Relaxed structures from a DFT study of interstitial H at the Si core of the 30° Shockley partial in SiC (F-43m)

They can include metastable forms and reference structures, such as a clean host or a free molecule. Learned potentials proposed many of the starting structures, and made any amorphous part.

The defect in the dipole's cell (C288HSi288, charge -1), relaxed in r2SCAN:
577
Lattice="16.4965 -15.1155 0.7512 15.6266 15.1155 -0.6638 0 0 12.3218" pbc="T T T"
C 9.608 7.228 -0.269
Si 20.339 5.35 -0.167
C 20.32 7.229 -0.172
Si 11.404 7.854 -0.185
Si 22.09 7.861 -0.228
C 11.424 9.747 -0.162
C 16.852 2.197 -0.058
Si 13.273 2.824 -0.092
Si 18.617 2.829 -0.082
C 13.223 4.709 -0.142
C 18.571 4.715 -0.125
Si 15.004 5.336 -0.122
C 14.987 7.223 -0.131
Si 16.767 7.85 -0.127
C 16.771 9.736 -0.102
Si 13.218 10.37 -0.103
Si 18.548 10.362 -0.122
C 18.569 12.247 -0.07
Si 11.668 0.299 0.039
C 13.268 12.261 -0.031
Si 15.066 12.897 -0.014
C 9.974 -0.363 0.114
Si 9.988 -2.253 0.228
Si 20.637 -2.187 0.168
C 22.521 -5.335 0.313
C 24.321 -2.758 0.345
Si 8.252 -4.815 0.366
Si 24.315 -4.678 0.393
C 8.272 -2.994 0.36
C 6.462 -5.39 0.453
Si 4.705 -2.234 0.548
Si 26.147 -2.175 0.661
C 4.735 -0.338 0.659
Si 3.048 0.318 0.745
C 31.686 -0.322 0.847
Si 29.929 0.316 0.901
C 3.237 2.209 0.914
C 26.31 -0.286 0.957
Si 5.058 2.821 0.974
Si 26.522 2.893 1.138
C 5.098 4.712 1.057
C 26.544 4.767 1.169
Si 6.905 5.318 1.187
Si 8.707 7.877 1.244
C 7.368 -0.502 1.259
C 8.785 2.144 1.317
C 24.752 2.352 1.254
C 10.525 4.7 1.329
Si 22.992 5.389 1.287
C 22.982 7.258 1.295
Si 10.566 2.809 1.384
Si 21.269 2.849 1.4
C 15.903 4.71 1.426
C 21.232 4.734 1.363
Si 12.314 5.334 1.382
Si 17.678 5.339 1.416
C 12.305 7.224 1.367
C 17.657 7.224 1.408
Si 14.092 7.851 1.407
Si 19.432 7.851 1.38
C 14.106 9.741 1.435
C 19.43 9.732 1.4
Si 15.891 10.369 1.45
C 23.088 -0.304 1.492
Si 19.601 0.317 1.547
C 14.18 2.194 1.471
C 19.513 2.206 1.461
Si 15.952 2.824 1.472
C 15.934 12.259 1.512
Si 17.719 12.894 1.498
C 12.524 -0.326 1.617
C 17.841 -0.318 1.576
Si 9.001 0.269 1.57
Si 14.28 0.308 1.58
Si 24.731 0.53 1.589
C 14.403 -12.903 1.695
Si 16.184 -12.273 1.673
C 16.231 -10.382 1.731
Si 18.017 -9.755 1.742
Si 16.218 -4.719 1.735
C 16.165 -2.835 1.68
C 21.554 -2.823 1.74
Si 12.609 -2.211 1.704
Si 17.935 -2.204 1.675
Si 12.689 -9.738 1.78
C 12.689 -7.856 1.796
C 18.031 -7.865 1.763
Si 14.464 -7.232 1.764
Si 19.82 -7.237 1.799
C 14.443 -5.348 1.75
C 19.81 -5.348 1.777
Si 10.887 -4.735 1.815
Si 21.6 -4.71 1.824
C 10.854 -2.853 1.779
Si 7.358 -2.303 1.841
Si 23.333 -2.157 1.806
C 23.417 -7.892 1.915
Si 9.134 -7.247 1.897
C 9.123 -5.378 1.909
C 25.217 -5.328 1.972
Si 5.575 -4.763 2.009
C 5.589 -2.892 2.037
Si 27.021 -4.724 2.118
Si 5.798 0.274 2.114
C 27.06 -2.832 2.199
Si 28.877 -2.217 2.269
C 2.19 -0.326 2.278
Si 0.442 0.314 2.329
C 29.03 -0.322 2.42
Si 27.291 0.32 2.511
C 5.989 2.153 2.505
C 27.378 2.225 2.647
Si 25.659 5.385 2.732
Si 7.817 2.745 2.78
Si 23.887 2.947 2.824
C 7.813 4.662 2.766
C 23.875 4.803 2.814
Si 9.607 5.322 2.841
C 9.608 7.227 2.81
C 22.157 2.234 2.935
C 13.22 4.706 2.939
Si 20.342 5.349 2.914
C 14.987 7.223 2.95
C 20.322 7.232 2.908
Si 11.402 7.855 2.894
Si 22.093 7.867 2.852
C 11.421 9.75 2.917
Si 22.218 0.339 3.039
C 11.483 2.183 2.966
C 16.855 2.197 3.022
Si 13.267 2.818 2.991
Si 18.621 2.831 2.998
C 18.573 4.717 2.954
Si 15.003 5.335 2.96
Si 16.768 7.851 2.953
C 16.777 9.74 2.978
Si 13.214 10.372 2.978
Si 18.557 10.367 2.958
C 13.261 12.263 3.05
C 18.6 12.259 3.009
C 15.19 -0.321 3.124
C 20.48 -0.316 3.108
Si 11.585 0.302 3.132
Si 16.947 0.309 3.106
Si 15.056 12.897 3.066
C 17.06 -12.905 3.202
Si 18.855 -12.276 3.213
C 13.51 -2.841 3.243
C 18.832 -2.835 3.231
Si 15.273 -2.207 3.214
Si 20.611 -2.216 3.235
C 9.79 -0.344 3.215
Si 13.527 -12.268 3.254
C 13.566 -10.377 3.304
C 18.904 -10.386 3.283
Si 15.345 -9.75 3.281
Si 20.701 -9.763 3.337
C 15.352 -7.863 3.3
Si 11.801 -7.236 3.349
Si 17.134 -7.236 3.3
C 11.785 -5.357 3.34
C 17.115 -5.35 3.284
Si 13.552 -4.723 3.292
Si 18.898 -4.721 3.301
Si 9.944 -2.22 3.313
C 10.031 -7.865 3.41
C 20.72 -7.87 3.353
Si 22.519 -7.243 3.426
C 22.524 -5.347 3.386
C 24.307 -2.739 3.446
C 6.455 -5.373 3.534
Si 8.217 -4.736 3.453
Si 24.31 -4.663 3.477
C 8.179 -2.817 3.452
Si 4.767 -2.243 3.624
Si 26.153 -2.187 3.745
C 4.947 -0.35 3.715
Si 3.146 0.303 3.808
C 31.655 -0.323 3.932
Si 24.773 0.531 3.943
Si 29.904 0.316 3.991
C 3.261 2.197 3.988
Si 5.073 2.81 4.047
C 26.416 -0.316 4.055
C 5.104 4.707 4.13
Si 26.534 2.901 4.223
C 24.781 2.346 4.339
C 26.551 4.772 4.251
Si 6.906 5.319 4.265
Si 8.707 7.877 4.322
C 8.751 2.126 4.416
C 10.518 4.691 4.412
C 21.232 4.731 4.445
Si 22.991 5.389 4.375
C 12.302 7.221 4.447
C 22.981 7.258 4.376
C 14.183 2.194 4.549
C 19.51 2.207 4.539
Si 10.552 2.796 4.471
Si 21.27 2.842 4.489
C 15.904 4.71 4.507
Si 12.31 5.329 4.463
Si 17.679 5.337 4.496
C 17.657 7.222 4.489
Si 14.091 7.849 4.487
Si 19.431 7.848 4.461
C 14.106 9.74 4.513
C 19.427 9.729 4.484
Si 15.892 10.368 4.528
C 23.196 -0.24 4.559
Si 14.286 0.307 4.642
Si 19.59 0.318 4.635
Si 15.955 2.823 4.551
C 15.936 12.259 4.585
Si 17.722 12.895 4.569
C 21.508 -2.881 4.743
C 12.532 -0.328 4.665
C 17.835 -0.319 4.662
C 14.394 -12.903 4.776
Si 16.178 -12.272 4.754
C 16.227 -10.383 4.812
Si 18.013 -9.754 4.822
C 18.026 -7.868 4.843
Si 14.465 -7.23 4.847
C 14.445 -5.347 4.834
Si 16.22 -4.719 4.819
C 10.855 -2.858 4.834
C 16.171 -2.835 4.767
Si 12.61 -2.213 4.771
Si 17.949 -2.206 4.766
Si 8.928 0.262 4.822
Si 12.692 -9.735 4.862
C 12.691 -7.854 4.88
Si 19.814 -7.242 4.88
C 19.8 -5.362 4.857
Si 10.888 -4.738 4.882
Si 21.586 -4.722 4.881
Si 23.272 -2.113 4.942
C 23.416 -7.89 4.996
Si 9.134 -7.25 4.958
C 9.125 -5.383 4.954
C 25.219 -5.333 5.049
Si 5.572 -4.769 5.101
Si 7.336 -2.297 5.102
Si 27.021 -4.725 5.201
C 5.576 -2.901 5.15
C 27.065 -2.835 5.285
C 2.202 -0.324 5.322
Si 28.873 -2.211 5.354
Si 0.449 0.314 5.385
Si 5.72 0.291 5.367
C 29.006 -0.315 5.522
Si 27.245 0.333 5.611
C 5.956 2.177 5.603
C 7.34 -0.49 5.681
C 27.377 2.23 5.734
C 7.808 4.671 5.848
Si 25.654 5.387 5.812
Si 7.797 2.76 5.871
Si 23.888 2.898 5.895
C 23.88 4.778 5.89
Si 9.605 5.323 5.923
C 9.608 7.227 5.89
Si 22.091 7.859 5.933
C 11.5 2.184 6.044
C 22.159 2.218 6.016
C 13.223 4.709 6.019
C 18.572 4.714 6.036
Si 15.004 5.336 6.039
Si 20.342 5.345 5.994
C 14.987 7.223 6.03
C 20.321 7.227 5.989
Si 16.767 7.85 6.034
Si 11.403 7.854 5.974
C 11.424 9.747 5.997
Si 18.547 10.362 6.039
Si 22.27 0.295 6.11
C 16.854 2.196 6.104
Si 13.274 2.824 6.069
Si 18.621 2.827 6.078
C 16.771 9.736 6.059
Si 13.218 10.371 6.057
C 18.569 12.247 6.091
C 13.27 12.262 6.127
Si 15.066 12.897 6.145
H 22.409 -1.586 6.233
C 15.175 -0.32 6.208
C 20.486 -0.292 6.17
Si 11.668 0.299 6.2
Si 16.94 0.308 6.188
C 17.063 -12.905 6.276
Si 13.525 -12.268 6.338
Si 18.859 -12.276 6.287
C 13.5 -2.836 6.325
C 18.875 -2.826 6.32
Si 15.268 -2.206 6.294
Si 20.71 -2.179 6.3
C 9.974 -0.363 6.275
C 13.567 -10.376 6.386
C 18.906 -10.386 6.358
Si 20.704 -9.767 6.414
Si 15.345 -9.75 6.362
C 15.355 -7.862 6.382
C 20.721 -7.872 6.432
Si 11.797 -7.231 6.43
Si 17.137 -7.233 6.38
C 11.776 -5.35 6.422
C 17.122 -5.347 6.365
Si 13.548 -4.72 6.373
Si 18.908 -4.709 6.378
Si 9.988 -2.253 6.389
C 10.023 -7.852 6.491
Si 22.516 -7.237 6.507
C 22.517 -5.333 6.469
Si 8.252 -4.816 6.527
C 8.273 -2.995 6.521
C 24.36 -2.784 6.521
C 6.462 -5.391 6.614
Si 24.32 -4.679 6.556
Si 4.705 -2.234 6.709
Si 26.152 -2.186 6.825
C 4.735 -0.338 6.819
Si 3.048 0.319 6.906
C 31.684 -0.322 7.007
C 26.308 -0.289 7.124
Si 29.927 0.316 7.06
C 3.237 2.21 7.075
Si 5.058 2.821 7.135
C 5.098 4.712 7.218
Si 26.523 2.897 7.3
C 26.546 4.769 7.331
Si 6.904 5.321 7.349
C 7.368 -0.502 7.42
C 24.755 2.357 7.421
Si 22.994 5.387 7.447
Si 8.709 7.872 7.406
C 8.785 2.144 7.478
Si 10.566 2.809 7.545
C 10.525 4.7 7.49
C 21.235 4.73 7.526
Si 12.314 5.334 7.543
C 12.305 7.224 7.528
C 22.983 7.257 7.456
Si 19.432 7.85 7.54
C 14.181 2.194 7.632
C 19.516 2.206 7.625
Si 15.954 2.823 7.632
Si 21.276 2.841 7.556
C 15.903 4.71 7.587
Si 17.678 5.338 7.576
C 17.657 7.223 7.569
Si 14.092 7.851 7.568
C 14.106 9.741 7.596
C 19.43 9.731 7.561
Si 15.891 10.369 7.61
C 17.845 -0.318 7.741
C 23.11 -0.256 7.703
Si 9.001 0.269 7.731
Si 14.282 0.308 7.741
Si 19.604 0.316 7.701
C 15.934 12.259 7.672
Si 17.719 12.894 7.659
Si 16.184 -12.273 7.833
C 16.176 -2.833 7.845
Si 17.956 -2.206 7.829
C 12.524 -0.325 7.778
Si 24.745 0.543 7.78
C 14.402 -12.903 7.855
C 16.231 -10.382 7.892
Si 18.017 -9.754 7.902
Si 12.69 -9.736 7.941
C 18.031 -7.865 7.924
Si 14.465 -7.23 7.925
C 14.446 -5.347 7.912
C 19.811 -5.349 7.938
Si 16.222 -4.717 7.895
C 10.854 -2.853 7.94
C 21.557 -2.84 7.934
Si 12.61 -2.21 7.865
Si 23.332 -2.141 7.928
C 12.691 -7.855 7.958
Si 19.82 -7.236 7.958
Si 10.887 -4.735 7.976
Si 21.601 -4.712 7.986
Si 7.358 -2.304 8.001
C 23.416 -7.888 8.078
Si 9.135 -7.248 8.057
C 9.124 -5.379 8.07
C 25.223 -5.34 8.134
Si 5.575 -4.764 8.169
C 5.589 -2.892 8.198
Si 27.025 -4.728 8.279
Si 5.797 0.274 8.275
C 27.077 -2.836 8.36
Si 28.885 -2.217 8.43
C 2.19 -0.326 8.439
Si 0.442 0.315 8.489
C 29.033 -0.322 8.581
Si 27.295 0.32 8.672
C 5.989 2.153 8.665
C 27.38 2.225 8.81
Si 7.817 2.745 8.94
C 7.814 4.662 8.927
Si 25.66 5.386 8.893
Si 23.89 2.951 8.989
C 23.876 4.805 8.978
Si 9.607 5.32 9.003
C 9.61 7.224 8.973
Si 22.093 7.868 9.012
C 11.483 2.183 9.127
C 22.159 2.24 9.109
C 13.219 4.706 9.1
C 18.573 4.716 9.116
Si 15.003 5.335 9.12
Si 20.343 5.349 9.073
C 14.987 7.223 9.11
C 20.322 7.232 9.069
Si 11.403 7.854 9.056
Si 16.768 7.851 9.114
C 11.422 9.748 9.08
C 16.777 9.74 9.139
Si 13.216 10.371 9.139
Si 18.557 10.367 9.119
Si 22.227 0.349 9.216
C 16.856 2.197 9.183
Si 13.267 2.818 9.151
Si 18.622 2.83 9.157
C 13.263 12.263 9.213
C 18.6 12.259 9.169
Si 15.058 12.897 9.228
C 15.191 -0.32 9.286
C 20.49 -0.308 9.275
Si 11.585 0.302 9.293
Si 16.948 0.309 9.265
C 17.06 -12.904 9.363
Si 13.528 -12.267 9.415
Si 18.856 -12.274 9.374
C 18.905 -10.384 9.444
Si 15.346 -9.749 9.441
C 17.121 -5.346 9.446
C 13.511 -2.84 9.404
C 18.854 -2.831 9.405
Si 15.275 -2.206 9.371
Si 20.634 -2.198 9.415
C 9.79 -0.343 9.376
C 13.568 -10.375 9.465
Si 20.702 -9.761 9.498
C 15.355 -7.86 9.462
C 20.722 -7.866 9.514
Si 11.802 -7.235 9.51
Si 17.137 -7.233 9.46
C 11.785 -5.357 9.501
Si 13.553 -4.722 9.452
Si 18.905 -4.716 9.459
Si 9.944 -2.22 9.473
C 10.032 -7.864 9.571
Si 22.519 -7.237 9.59
C 22.526 -5.335 9.557
Si 8.217 -4.736 9.613
Si 24.321 -4.674 9.631
C 8.179 -2.817 9.612
C 24.339 -2.751 9.581
C 6.454 -5.373 9.695
Si 4.767 -2.243 9.785
Si 26.18 -2.19 9.9
C 4.947 -0.35 9.875
Si 3.146 0.303 9.968
C 31.658 -0.323 10.093
Si 24.791 0.529 10.128
C 3.261 2.198 10.149
C 26.433 -0.322 10.223
Si 29.908 0.317 10.151
Si 5.073 2.81 10.208
C 5.104 4.708 10.291
Si 26.538 2.902 10.385
C 26.551 4.773 10.413
Si 6.907 5.319 10.426
C 24.783 2.348 10.507
Si 22.991 5.393 10.535
C 22.981 7.26 10.536
Si 8.709 7.874 10.484
C 8.751 2.125 10.577
Si 10.553 2.795 10.632
Si 21.265 2.853 10.646
C 10.518 4.691 10.573
C 21.231 4.737 10.608
Si 12.311 5.329 10.624
C 12.303 7.22 10.608
C 17.657 7.223 10.649
Si 14.091 7.849 10.648
Si 19.431 7.849 10.621
C 19.427 9.729 10.645
C 14.182 2.194 10.71
C 19.511 2.207 10.705
Si 15.954 2.824 10.71
C 15.903 4.71 10.667
Si 17.678 5.338 10.656
C 14.107 9.739 10.675
Si 15.892 10.368 10.689
C 15.936 12.259 10.747
Si 17.722 12.895 10.731
C 12.531 -0.328 10.826
C 17.837 -0.317 10.825
C 23.206 -0.265 10.765
Si 14.284 0.308 10.802
Si 19.592 0.319 10.795
C 14.396 -12.902 10.937
Si 16.18 -12.27 10.915
C 16.17 -2.834 10.928
Si 12.609 -2.213 10.931
Si 17.942 -2.203 10.92
C 16.229 -10.38 10.973
Si 12.694 -9.734 11.022
Si 18.016 -9.75 10.983
C 12.692 -7.853 11.041
C 18.032 -7.86 11.005
Si 14.466 -7.23 11.007
Si 19.823 -7.232 11.039
C 14.446 -5.346 10.995
C 19.816 -5.341 11.019
Si 10.888 -4.738 11.043
Si 16.221 -4.718 10.978
C 10.854 -2.858 10.995
C 21.577 -2.807 10.997
Si 23.369 -2.138 11.036
Si 8.928 0.261 10.983
Si 9.135 -7.249 11.119
C 9.124 -5.382 11.115
Si 21.609 -4.702 11.065
C 23.418 -7.889 11.158
C 25.221 -5.332 11.213
Si 5.572 -4.768 11.262
C 5.576 -2.901 11.311
Si 7.336 -2.297 11.263
Si 27.024 -4.728 11.364
C 27.065 -2.837 11.451
Si 28.877 -2.211 11.518
C 2.203 -0.324 11.484
Si 0.45 0.315 11.546
Si 5.72 0.291 11.528
C 29.014 -0.316 11.685
C 7.34 -0.49 11.842
Si 27.257 0.332 11.772
C 5.956 2.177 11.764
C 27.38 2.229 11.895
Si 7.798 2.759 12.031
C 7.808 4.669 12.008
Si 25.655 5.388 11.973
Si 23.895 2.909 12.055
C 23.878 4.783 12.051
Si 9.605 5.323 12.084
C 11.499 2.184 12.206
C 22.158 2.231 12.177
C 20.504 -0.302 12.337
Si 16.936 0.31 12.348
Si 22.262 0.345 12.268
C 17.063 -12.905 12.437
Si 18.86 -12.276 12.448
C 15.173 -0.32 12.368
Si 13.528 -12.267 12.499
C 13.568 -10.376 12.547
C 18.907 -10.385 12.518
Si 15.346 -9.749 12.523
C 15.355 -7.861 12.543
Si 17.137 -7.233 12.542
C 17.122 -5.346 12.526
Si 13.546 -4.72 12.533
Si 18.905 -4.715 12.541
C 13.497 -2.836 12.484
C 18.856 -2.829 12.481
Si 15.263 -2.205 12.453
Si 20.704 -9.766 12.575
C 20.722 -7.869 12.593
Si 11.797 -7.231 12.591
C 11.775 -5.35 12.582
C 10.022 -7.852 12.651
Si 22.518 -7.24 12.669
